{"formula": "Si2H6 on a fluorinated bixbyite In2O3(111) slab with 3.4 F in bridging sites per nm²", "case": "molecularly adsorbed at 0.56 per nm²", "xc": "r2SCAN+rVV10", "remark": "at best metastable, as a reacted form is lower in r2SCAN+rVV10; a bond of the surface opens", "vacuum level shift on adsorption [eV]": -0.13}